DFT results

At the r2SCAN level, 3C-SiC (space group No. 216) (remark: doubtful: it includes the strain energy of another functional's geometry) shows an energy relative to the R3m phase of -0.18 meV per atom.